Simulation summary

We ran PBEsol on rescaled r²SCAN geometries on C bound to the N vacancy in TiAlN₂ (I4₁/amd) (C next to 3 Al and 3 Ti, including the vacancy's formation, C taken from diamond, removed N referred to the pure element) (remark: not checked against measurements) and found that its solution energy E_sol excluding zero-point energy is 2.35 eV. When Br bound to the Ni vacancy in Ni₃Si (Pm3̄m) (Br coordinated by 11 Ni and 1 Si, one Si displaced from its site onto the Ni sublattice, vacancy formation energy included, Br referenced to Br₂ gas and removed Ni to elemental Ni) is calculated with PBEsol on rescaled r²SCAN geometries (remark: not checked against measurements), the solution energy E_sol excluding zero-point energy is 4.40 eV and the solution energy with zero-point vibrational energy (ZPVE) evaluated at the r2SCAN level is 4.41 eV. When a F interstitial defect in Nb₄N₃ (I4/mmm) (preferred site, F chemical potential from F₂(g)) is calculated with RPBE on rescaled r²SCAN geometries (remark: not checked against measurements; the lowest interstitial has a host atom off its site, which may take a high barrier to reach), the solution energy E_sol excluding zero-point energy is -0.66 eV and the solution energy with zero-point vibrational energy (ZPVE) evaluated at the r2SCAN level is -0.65 eV. We ran PBEsol on rescaled r²SCAN geometries on a S interstitial defect in TiAl₃ (I4/mmm) (S incorporated from H₂S with loss of H₂, at its preferred site coordinated to 2 Ti and 4 Al) (remark: not checked against measurements) and found that its solution energy E_sol excluding zero-point energy is 1.80 eV and its solution energy with zero-point vibrational energy (ZPVE) evaluated at the r2SCAN level is 1.74 eV. We ran RPBE on r²SCAN geometries on Mn substituting for Rh in RhSi (Pnma) (rich limits from the elemental reference phases or the onset of spontaneous vacancy formation, neglecting secondary compound phases) (remark: not checked against measurements) and found that its Mn impurity formation energy in the Rh-rich limit, referenced to bulk Mn is 1.13 eV and its Mn impurity formation energy in the Si-rich limit, referenced to bulk Mn is -0.45 eV. We ran PBEsol on r²SCAN geometries on a Bi substitutional in Nb (Im3̄m) (remark: not checked against measurements) and found that its Bi defect formation energy (reference: elemental bulk Bi) is -0.05 eV. When a-SiOₓ with x = 1.5 and one extra Ir atom (net charge +2, Fermi energy at midgap, cell average over ground-state sites) is calculated with HSE06 on r²SCAN geometries (remark: not checked against measurements; the glass is a bond-switching model; the glass settled further in some cells), the E_sol vs. isolated Ir atom is -2.37 eV. When In substituting for Si in ZrSi₂ (Cmcm) (lowest-energy inequivalent site) is calculated with r2SCAN (remark: not checked against measurements), the defect formation energy of dissolved In, chemical potentials fixed by bulk In and bulk Si is 0.57 eV. When Cd on Au's site in AuAl2 (Fm-3m) (rich limits set by the pure elements or spontaneous vacancies, ignoring other compounds) is calculated with PBEsol on r²SCAN geometries (remark: not checked against measurements), the Cd impurity formation energy in the Au-rich limit, referenced to bulk Cd is 2.12 eV and the Cd impurity formation energy in the Al-rich limit, referenced to bulk Cd is 0.77 eV. When a C interstitial defect in Au (Fm3̄m) (lowest-energy site, C coordinated by 4 Au, C from CH₄ with H₂ released) is calculated with r2SCAN (remark: this method missed its lab check on heats of solution), the solution energy E_sol excluding zero-point energy is 5.65 eV and the E_sol (with ZPE) is 5.08 eV. When an added Li atom in a-HfSiO₄ (net charge +1, Fermi energy at midgap, cell average over ground-state sites) is calculated with PBEsol on r²SCAN geometries (remark: not checked against measurements; a learned potential made the glass; the glass settled further in some cells), the formation energy in the Li-rich limit (bulk Li reference) is -2.57 eV and the E_sol vs. isolated Li atom is -4.25 eV. When Ni substituting for Si in RuSi (Pm3̄m) (rich limits from the elemental reference phases or the onset of spontaneous vacancy formation, neglecting secondary compound phases) is calculated with optB86b-vdW on r²SCAN geometries (remark: not checked against measurements; may not be converged with the cell's size), the Ni impurity formation energy in the Ru-rich limit, referenced to bulk Ni is 0.25 eV and the Ni impurity formation energy in the Si-rich limit, referenced to bulk Ni is 0.85 eV. When Os substituting for Si in TiSi₂ (Cmcm) (lowest-energy inequivalent site) is calculated with RPBE on r²SCAN geometries (remark: not checked against measurements), the defect formation energy of dissolved Os, chemical potentials fixed by bulk Os and bulk Si is 0.45 eV. We ran r²SCAN on r²SCAN+rVV10 geometries on one triplet O2 molecule in glassy Sc₂O₃ (most favorable site in one cell, center to nearest glass atom 1.01 Å before insertion, shortest contact after insertion 2.21 Å for O–Sc) (remark: not checked against measurements; a learned potential made the glass; bonds of the glass change; the search can miss sites where the gas takes an electron or reacts; the gas is partly an ion, which semilocal DFT favours; some of the gas's spin passes to the glass) and found that its solution energy (relative to the free gas, negative if bound) is 1.67 eV. We ran optB86b-vdW on r²SCAN geometries on Mn substituting for Mo in MoSi₂ (I4/mmm) (rich limits from the elemental reference phases or the onset of spontaneous vacancy formation, neglecting secondary compound phases) (remark: not checked against measurements; may not be converged with the cell's size) and found that its Mn impurity formation energy in the Mo-rich limit, referenced to bulk Mn is 0.84 eV and its Mn impurity formation energy in the Si-rich limit, referenced to bulk Mn is -0.53 eV. When an added Cu atom in a-Ti₃₇Al₂₇C₃₆ (initial guess: largest voids, structure relaxed, mean across sites) is calculated with RPBE on r²SCAN geometries (remark: not checked against measurements; a learned potential made the glass; an estimate, as the glass settled further at some sites), the formation energy in the Cu-rich limit (bulk Cu reference) is 0.01 eV.